Simulation summary

r²SCAN+rVV10 predicts that Cs5F2NbO4 in Amm2 has a ⟨V_Bader⟩(Cs) of 35.3 Å3, a ⟨V_Bader⟩(Nb) of 12.4 Å3, a ⟨V_Bader⟩(O) of 19.7 Å3 and a ⟨V_Bader⟩(F) of 17.7 Å3.